1. GdCd4O(BO3)3 (Cm, monoclinic): BLYP formation enthalpy -2.1 eV per atom